| compound | system | method | remark | result |
|---|---|---|---|---|
| amorphous MoO3 with an OH density of 4.1 nm⁻², as a model of native Mo oxide | reaction O-[C3H9Si]* + MoO2Cl2 → O-MoOCl2(O[C3H9Si])* at a full inhibitor layer of (dimethylamino)trimethylsilane (bound by SiMe3(NMe2) + H* → SiC3H9* + C2H7N; 2.7 per nm²), in-plane cell area 1.46 nm² | HSE06-D3(BJ)//r²SCAN+rVV10 | not checked against measurements; one patch of a glass that a learned potential made | reaction energy (from the separated reactants to the adsorbed products) -0.30 eV |
| glassy InGaZnO4 | O atom (neighbours Zn at 1.96 Å (which has 3 O), In at 2.02 Å (5 O), In at 2.18 Å (6 O); 3.08 Å from the defect) at an O vacancy holding one H (charge +1; as H on metal; the missing O was bonded to 1 In and 3 Zn; nearest metals Zn at 1.9 Å, Zn at 2.0 Å, In at 2.0 Å, Zn at 2.8 Å and Zn at 3.3 Å) | r²SCAN | such values missed their lab check; a learned potential made the glass; includes a lasting rearrangement of the glass | quadrupole coupling C_Q of ¹⁷O 3.36 MHz; field-gradient asymmetry η 0.75 |
| layered hexagonal Ga0.75Sc0.25N doped with 8.33 cat% Gd, held flat | zero pressure, one Ga32Sc12Gd4N48 SQS | GGA-PBEsol | not checked against measurements | lattice constant a 3.480 Å; lattice constant c 4.614 Å |
| polar o-HfO2 (010) (bulk Pmn2_1, free-standing slab, 8 cation layers) | bare slab, Miller indices for a 3.4 × 5.1 × 3.8 Å cell | LDA on r²SCAN+rVV10 geometries | not checked against measurements | energy of the crystal that it was cut from relative to the bulk monoclinic (P21/c) phase 101.0 meV per cation |